Simulation summary

EAM (force field) gives Ti2MoCu in Fm-3m, cubic a longitudinal wave velocity of the polycrystalline aggregate of 5.346 km/s, an aggregate shear-wave velocity VS of 2.712 km/s and a Debye temperature ΘD from the average sound velocity of 359.6 K.